DFT results

Compound & Space group & Case & Method & Remark & Result \\
\hline
AuSrP & P$\bar{6}$m2 & - & vdW-DF-cx & - & density of electronic states g(E) within roughly 0.2 eV on either side of the Fermi level 0.194 states/eV per atom \\
Ni$_{2}$HfP$_{2}$ & P$\bar{3}$m1 & - & vdW-DF3-opt2 & doubtful: the average over energy may be far from the value at the Fermi level itself, and can even change the other way & density of electronic states g(E) within roughly 0.2 eV on either side of the Fermi level 0.746 states/eV per atom \\
anti-ThCr2Si2-type BiEr$_{2}$O$_{2}$ & - & - & DFT-HSE06 & - & density of electronic states g(E) within roughly 0.2 eV on either side of the Fermi level 0.090 states/eV per atom; spin polarization P close to the Fermi level -0.11 %; largest single-site spin moment (m$_{max}$) 2.963 Bohr magnetons \\
CuRuHfMg & F$\bar{4}$3m & - & DFT (LDA) & - & density of electronic states g(E) within roughly 0.2 eV on either side of the Fermi level 0.601 states/eV per atom; ⟨v$_{F}$⟩ 4.861 10⁵ m/s \\
InSc2Hf & P4/mmm & - & DFT-r2SCAN & - & density of electronic states g(E) within roughly 0.2 eV on either side of the Fermi level 0.875 states/eV per atom; ⟨v$_{F}$⟩ 3.488 10⁵ m/s; ħω_p (directional average) 3.844 eV; intraband plasma frequency ω$_{p}$ (E ∥ ab) 4.307 eV; c-axis Drude plasma frequency 2.688 eV; direction-averaged resistivity scaling figure of merit (ρ$_{0λ}$) 13.13 10⁻¹⁶ Ω m² \\
AuPdAgZr & Pmmm & same cell size and shape as ZrRhPdAu & DFT-PBEsol & - & density of electronic states g(E) within roughly 0.2 eV on either side of the Fermi level 1.386 states/eV per atom; ⟨v$_{F}$⟩ 2.236 10⁵ m/s \\
VRh3 & P63/mmc & - & MS-B86bl & - & density of electronic states g(E) within roughly 0.2 eV on either side of the Fermi level 0.550 states/eV per atom \\
BiSc$_{2}$Se & R$\bar{3}$m & - & MS-B86bl & - & density of electronic states g(E) within roughly 0.2 eV on either side of the Fermi level 0.498 states/eV per atom; ⟨v$_{F}$⟩ 4.579 10⁵ m/s \\
ZnFe$_{2}$NiN & P4/mmm & - & DFT (LDA) & - & density of electronic states g(E) within roughly 0.2 eV on either side of the Fermi level 0.673 states/eV per atom; spin polarization P close to the Fermi level -22.09 %; largest single-site spin moment (m$_{max}$) 1.989 Bohr magnetons \\
PtPdFe$_{2}$Mn$_{2}$ & P2/m & same cell size and shape as Mn$_{2}$Fe$_{2}$PdNi & optPBE-vdW & - & density of electronic states g(E) within roughly 0.2 eV on either side of the Fermi level 1.097 states/eV per atom; spin polarization P close to the Fermi level -2.34 %; largest single-site spin moment (m$_{max}$) 3.138 Bohr magnetons \\
Ga$_{2}$Sc$_{6}$C & Fm$\bar{3}$m & same cell size and shape as Sc$_{6}$Ga$_{2}$O & SCAN+rVV10 & doubtful: the average over energy may be far from the value at the Fermi level itself, and can even change the other way & density of electronic states g(E) within roughly 0.2 eV on either side of the Fermi level 0.791 states/eV per atom \\
NiRuMo$_{2}$ & Cmmm & - & OFR2 & - & density of electronic states g(E) within roughly 0.2 eV on either side of the Fermi level 0.724 states/eV per atom; ⟨v$_{F}$⟩ 4.313 10⁵ m/s; energy per atom referenced to the P4/mmm structure 52.47 meV atom⁻¹ \\
L12 Ni$_{3}$Ge & - & - & LDA (VWN) & - & density of electronic states g(E) within roughly 0.2 eV on either side of the Fermi level 0.586 states/eV per atom; ⟨v$_{F}$⟩ 1.434 10⁵ m/s \\
ZnV$_{2}$Zr$_{3}$ & P4/mmm & same cell size and shape as Zr$_{3}$Ti$_{2}$Zn & DFT-r2SCAN & - & density of electronic states g(E) within roughly 0.2 eV on either side of the Fermi level 1.551 states/eV per atom \\
NbTaHf$_{2}$Ge$_{2}$ & P$\bar{4}$m2 & - & HISS+SOC & - & density of electronic states g(E) within roughly 0.2 eV on either side of the Fermi level 0.270 states/eV per atom \\
rock-salt InN & Fm$\bar{3}$m & under biaxial strain of -2.4% in the (110) plane & optB88-vdW & - & density of electronic states g(E) within roughly 0.2 eV on either side of the Fermi level 0.058 states/eV per atom; E$_{strain}$ 16.30 meV atom⁻¹; mean in-plane stress (negative in compression) -8.486 GPa \\
W$_{2}$TaC$_{2}$ & Immm & - & HSE12s+SOC & - & density of electronic states g(E) within roughly 0.2 eV on either side of the Fermi level 0.239 states/eV per atom \\
CaPdAl6 & P4/mmm & - & DFT-PBEsol & - & density of electronic states g(E) within roughly 0.2 eV on either side of the Fermi level 0.297 states/eV per atom \\
B20 AlPt & - & +2.4% uniaxial strain parallel to [111] & DFT-PBEsol & - & density of electronic states g(E) within roughly 0.2 eV on either side of the Fermi level 0.207 states/eV per atom; E$_{strain}$ 5.157 meV atom⁻¹; uniaxial stress (tension positive) 4.686 GPa \\
Pd$_{5}$V & Cmmm & - & BEEF-vdW & - & density of electronic states g(E) within roughly 0.2 eV on either side of the Fermi level 1.095 states/eV per atom; spin polarization P close to the Fermi level 45.49 %; largest single-site spin moment (m$_{max}$) 1.102 Bohr magnetons \\
GaYLaSi & Amm2 & - & DFT (LDA) & - & density of electronic states g(E) within roughly 0.2 eV on either side of the Fermi level 0.801 states/eV per atom; ⟨v$_{F}$⟩ 2.593 10⁵ m/s \\
AlIr & P3m1 & - & rSCAN & - & density of electronic states g(E) within roughly 0.2 eV on either side of the Fermi level 0.532 states/eV per atom \\
ZnMoTiHf & F$\bar{4}$3m & - & DFT-PBEsol & - & density of electronic states g(E) within roughly 0.2 eV on either side of the Fermi level 0.955 states/eV per atom; ⟨v$_{F}$⟩ 3.087 10⁵ m/s; isotropic shear modulus μ (Hill approximation) 37.90 GPa; Young's modulus (Voigt–Reuss–Hill average) 105.0 GPa; single-crystal elastic constant C11 187.4 GPa; single-crystal elastic constant C12 135.9 GPa \\
AlNb$_{2}$C & R3m & - & rSCAN & - & density of electronic states g(E) within roughly 0.2 eV on either side of the Fermi level 0.369 states/eV per atom; ⟨v$_{F}$⟩ 5.167 10⁵ m/s \\
AgMgSr$_{2}$ & R3m & - & DFT-r2SCAN & - & density of electronic states g(E) within roughly 0.2 eV on either side of the Fermi level 0.751 states/eV per atom; ⟨v$_{F}$⟩ 5.063 10⁵ m/s; ħω_p (directional average) 4.309 eV; intraband plasma frequency ω$_{p}$ (E ∥ ab) 4.433 eV; c-axis Drude plasma frequency 4.049 eV; direction-averaged resistivity scaling figure of merit (ρ$_{0λ}$) 18.19 10⁻¹⁶ Ω m² \\
GaAgPdBa & R3m & - & DFT-HSE06 & - & density of electronic states g(E) within roughly 0.2 eV on either side of the Fermi level 0.463 states/eV per atom; ⟨v$_{F}$⟩ 6.582 10⁵ m/s \\
Mo$_{3}$TaHf$_{2}$ & P4mm & - & DFT-HSE06 & - & density of electronic states g(E) within roughly 0.2 eV on either side of the Fermi level 0.776 states/eV per atom \\
Ba4GeP & P4/mmm & +3.6% shear strain between [110] and [001] & DFT-HSE06 & - & density of electronic states g(E) within roughly 0.2 eV on either side of the Fermi level 0.547 states/eV per atom; E$_{strain}$ 1.313 meV atom⁻¹; shear component of the stress tensor 0.289 GPa \\
CoRuTiP$_{2}$ & I$\bar{4}$m2 & - & r²SCAN+rVV10 & - & density of electronic states g(E) within roughly 0.2 eV on either side of the Fermi level 0.489 states/eV per atom \\
AlLa$_{2}$Te & Cmcm & same cell size and shape as La$_{2}$InTe & DFT-HSE06 & - & density of electronic states g(E) within roughly 0.2 eV on either side of the Fermi level 0.521 states/eV per atom \\
GaNi$_{5}$As & P4/mmm & - & DFT-PBEsol & - & density of electronic states g(E) within roughly 0.2 eV on either side of the Fermi level 0.216 states/eV per atom; isotropic shear modulus μ (Hill approximation) 85.49 GPa; Young's modulus (Voigt–Reuss–Hill average) 223.8 GPa; single-crystal elastic constant C11 280.5 GPa; single-crystal elastic constant C12 139.5 GPa; single-crystal elastic constant C13 161.0 GPa \\
AuZr$_{4}$Hf & P4/mmm & - & LAK & - & density of electronic states g(E) within roughly 0.2 eV on either side of the Fermi level 0.991 states/eV per atom \\